Calculated properties

Pd9NiSn2 (P4/mmm), Pb_Sn defect, 1 out of 4 by rev-vdW-DF2 (remark: doubtful: it includes the strain energy of another functional's geometry) → ΔE_sub 1.0 eV
WAlO4 (C2/m), Pb substituting for Al, 1 in 6 by r2SCAN → cell spin magnetic moment 1 μB
TiHf2S6 (P-31m) by HSE06 → calculated electronic band gap 1.4 eV
YCu6O8Cl (Fm-3m), V_Cu⁰ defect, supercell size: 32 atoms by r2SCAN → mean outward NN displacement Δr around the defect 0.227 angstrom, greatest distance moved by any host atom 0.227 angstrom
HfS2Cl2 (C2/m) by rev-vdW-DF2 → threshold energy for strong absorption (10 per micrometer) 3.317 eV, optical reflectivity at a wavelength of 589 nm 20.98 %, refractive index at a wavelength of 589 nm 2.690, optical constant k at λ = 589 nm 0.037, refractive index at a wavelength of 193 nm 2.043, optical constant k at λ = 193 nm 1.270
SrAg2GaS4(100) surface (I-42m), slab thickness = 16.8 Å by r2SCAN → work function Φ 6.2 eV
Na5Cl4Br(010) surface (C2/m), slab thickness = 4.0 Å by PBEsol → IP 6.4 eV
Sc3CoZn2 (P4/mmm), Sc_Co⁰ defect, supercell size: 24 atoms by BEEF-vdW → N(E) within ~0.4 eV of E_F 0.909 states/eV per atom, degree of spin polarisation around E_F -1.11 %, maximum spin magnetic moment on a single atom 0.730 μB
Hf3Fe8Ga (Cm), V_Fe⁰ defect (site 3 of 4), 36-atom host supercell, chemical potentials taken from the elemental phases by r2SCAN → defect formation energy 2.8 eV
InAlB2N4 (Pm), neutral Al-on-In antisite, 32-atom cell, from the pure elements by PBEsol → defect formation energy -3.8 eV
IrRh2Ni2Al5 (R3m) by PBEsol → volume 13 Å³ per atom
Nb5CrW4 (Cm) by HSE06 (remark: doubtful: it includes the strain energy of another functional's geometry) → ΔH_f 0.1 eV atom⁻¹